formula; case; theory; length of the new Cl-Zr bond in the product [Å]
β-ZrF4 (100) surface; ligand transfer F* + NbCl5 → Cl* + NbFCl4, which hands Cl to a top Zr atom (originally bonded to 6 F), surface unit cell of 1.54 nm²; r²SCAN+rVV10; 2.32